{"formula": "Ru2CrAl", "sg": "P4/mmm", "xc": "DFT (r2SCAN)", "optical absorption per unit volume of a small spherical particle in water between 400 and 700 nm [μm²/μm³]": 8.7, "optical absorption per unit volume of a small spherical particle in water between 700 and 1350 nm [μm²/μm³]": 2.8}
{"formula": "KMgHBr2", "sg": "P4/mmm", "xc": "DFT (r2SCAN)", "energy above the convex hull [meV atom⁻¹]": 61, "E_coh per atom [eV atom⁻¹]": 2.85, "mass per unit volume [g/cm^3]": 3.20}